First-principles data

Formula  Case  Method  Remark  Result
interstitial H near the interface of GeO2 on Ge(001)  4.2 Å into the Ge from interface 1, bonded to 2 Ge at charge +1, bonded to 1 Ge at charge -1  DFT-HSE06  one site in one model; a metastable level; its rebonding leaves an atom further out short of a bond; this method missed its lab check  (0/-1) charge transition level above the Ge VBM 0.33 eV; EC − Et (0/-1, Ge) 0.34 eV; Et − Ev (0/-1), a-GeO2 3.86 eV; (0/-1) charge transition level below the CBM of amorphous GeO2 1.32 eV
near-interface Ge dangling bond (back bonds: 2 Ge, 1 O) in Al2O3 on Ge(001)  top interface Al2O3/Ge(001), no. 1, 0.8 Å on the Ge side  DFT-r2SCAN  one site in one model; one charge is only metastable; the same calculation in HSE06 failed its lab check on Si and SiC  (0/-1) charge transition level above the Ge VBM -0.10 eV
Ge dangling bond (backed by two Ge and one O) with P in place of the Ge near the interface of HfO2 on Ge(001)  distance from interface 2 0.3 Å, within Ge, underside (001) face adjoining HfO2  DFT-HSE06  one site in one model; one charge is only metastable; this method missed its lab check  (0/-1) charge transition level above the Ge VBM 1.06 eV